Calculations on intermetallic Mg$_{2}$Cu$_{3}$Bi (R$\bar{3}$m, No. 166) with r2SCAN+D3(BJ)-ATM yield a cell volume per atom of 17.9 A^3/atom. With DFT-r2SCAN, we obtain for CuGeF$_{6}$ (P$\bar{1}$, No. 2) ((001) plane strained biaxially by -1.5%, remaining dimensions unchanged) a net magnetic moment μ of 0.12 Bohr magnetons per atom. With PET-OMat-S (machine-learned potential), we obtain for TiP-type molybdenum monocarbide (remark: without LO-TO splitting) a highest optical phonon frequency at Γ of 708 cm⁻¹. Calculations on the tin silicide SnSi$_{3}$ (Imm2, No. 44) (+1.6% uniaxial deformation along [001], cell otherwise fixed) with DFT-r2SCAN yield a calculated VBM–CBM gap of 0.34 eV. Calculations on Nb3Ta (Fm-3m) with DFT-r2SCAN yield an average DOS within approximately ±0.2 eV of the Fermi level of 1.421 states/eV per atom, a Fermi-surface average of v$_{F}$ of 5.448 10⁵ m/s, an isotropically averaged Drude plasma energy of 8.948 eV and a ρ × λ (directional average) of 4.150 10⁻¹⁶ Ω m². With DFT-PBEsol, we obtain for intermetallic LiHfPdGa (F$\bar{4}$3m, No. 216) (remark: without LO-TO splitting) a highest optical phonon frequency at Γ of 401 cm⁻¹. Calculations on the lanthanum scandium indium oxide LaScIn$_{2}$O$_{6}$ (R$\bar{3}$, No. 148) (uniaxial [11$\bar{2}$0] strain of -0.8%) with r2SCAN+rVV10 yield a calculated VBM–CBM gap of 3.37 eV. Calculations on the cesium sodium copper sulfide CsNa$_{2}$CuS$_{2}$ (I4/mmm, No. 139) with DFT-r2SCAN yield a cell volume per atom of 27.8 A^3/atom. With DFT (LDA), we obtain for the titanium magnesium carbide Ti$_{3}$MgC (Pm$\bar{3}$m, No. 221) (with the lattice vectors of Ti$_{3}$AlC) (remark: without LO-TO splitting) a highest optical phonon frequency at Γ of 728 cm⁻¹. With PET-OMat-S (machine-learned potential), we obtain for Ta4V2N3 (C2/m) a G$_{Hill}$ of 107.0 GPa, a Young's modulus (Voigt–Reuss–Hill average) of 282.2 GPa, a highest Γ-point phonon frequency of the simulation cell of 634.9 cm⁻¹, a mixing energy relative to Ta$_{2}$N and V$_{2}$N in the P$\bar{3}$1m structure of 45.26 meV per atom, a ν (Hill average) of 0.318 and an aggregate compressional wave velocity V$_{P}$ of 5.617 km s⁻¹. With PBEsol+D3, we obtain for InGaSTe (P$\bar{3}$m1, No. 164) an elastic constant C$_{44}$ of 14.51 GPa and a ν (Hill average) of 0.272. With DFT-PBEsol, we obtain for YTlSTe (R3m) a compression modulus of 36 GPa. Calculations on TaNbGe (Fmmm) (+2% uniaxial strain along [001]) with DFT-PBEsol (remark: without LO-TO splitting) yield a highest optical phonon frequency at Γ of 305 cm⁻¹. Calculations on In2GaP3 (I-4m2) (at 2 GPa) with r2SCANh yield a calculated minimum direct energy gap of 1.888 eV. With DFT-PBEsol, we obtain for Be8Se7O (P3m1) a cell volume per atom of 15.4 A^3/atom. With DFT-r2SCAN, we obtain for the gold mercury indium telluride AuHg$_{2}$InTe$_{4}$ (I$\bar{4}$2m, No. 121) a cell volume per atom of 34.4 A^3/atom.